HISS gives the (010) surface of Rb2MgZn2Se4 (C2/m) (4.0 Å film) an electron affinity of 2.32 eV.